Simulation summary

We ran r2SCAN+rVV10 on an isolated slab with 5 metal-atom layers built from bulk ferroelectric Pca21 Hf₀.₅Zr₀.₅O₂ in the (111) orientation (polar c axis, alternating Hf and Zr planes, 4 O adsorbed as peroxide on each surface per 45 Å² cell) (remark: not checked against measurements) and found that its mean bond length in cation plane 4 from the P+ surface is 2.121 Å and its mean bond length in cation plane 5 from the P+ surface is 2.151 Å.

We ran transition-state theory on RPBE on S/Zr(0001) (single adatom) (remark: the same calculation in r2SCAN+rVV10 missed its lab check on barriers; the program warned about an electronic state; the slab's magnetism may be an artefact; the prefactor is assumed, and may be tenfold off) and found that its jump rate per path along the easiest diffusion direction at 25 °C is 8.3e+09 s⁻¹, its jump rate per path along the easiest diffusion direction at 100 °C is 3.9e+10 s⁻¹ and its jump rate per path along the easiest diffusion direction at 250 °C is 2.5e+11 s⁻¹.

We ran DD-PBE0 + transition-state theory with r2SCAN prefactors on interstitial chlorine in amorphous indium gallium zinc oxide (In:Ga:Zn = 1:3:6) (averaged across sites) (remark: a learned potential made the glass; not checked against measurements; a lower hop is often missed; one hop doesn't show how mobile it is) and found that its log10(rate/s⁻¹) of the lowest-barrier Cl hop to a new site, q = -1, T = 100 °C is -5.6, its log10(rate/s⁻¹) of the lowest-barrier Cl hop to a new site, q = -1, T = 250 °C is -0.3 and its log10(rate/s⁻¹) of the lowest-barrier Cl hop to a new site, q = -1, T = 400 °C is 2.7.

We ran r2SCAN meta-GGA on an O atom (bonded to 2 In and 2 Ga; 3.02 Å from the defect) at an O vacancy (charge 0; the missing O was bonded to 2 Ga and 1 Zn; nearest metals Ga at 1.5 Å, Ga at 1.5 Å, Zn at 2.0 Å, Ga at 2.9 Å and Zn at 3.5 Å) in a-In–Ga–Zn–O with cation ratio In:Ga:Zn = 1:3:2 (remark: not checked against measurements; a learned potential made the glass; with the core hole its sign may differ) and found that its initial-state oxygen 1s core-electron binding energy minus its mean value in the film without defects is 0.35 eV and its O 1s binding energy shift in the initial-state approximation, relative to the same atom without the defect is -0.05 eV.